Calculated properties

transition-state theory on rev-vdW-DF2//r2SCAN+rVV10 (no better than guessing on published processes) gives the initial uptake of HfCl4 after the inhibitor pentanenitrile (100 Pa; a full layer wherever it stays) on pair of bare Ru(0001) and, as its reference, amorphous HfO₂ with 6.7 OH/nm² (precursor supplied at 10 Pa) (remark: this method missed its lab check on sticking probabilities; first steps on ideal surfaces, not a film's selectivity; one patch of a glass that a learned potential made; this approach missed its lab check on selectivity; uptake on HfO2 may be too high; uptake on Ru(0001) may be too high) a log10 of the uptake rate on Ru(0001) over that on HfO2 (150 °C) of 0.0 and a log10 of the uptake rate on Ru(0001) over that on HfO2 (250 °C) of 0.0.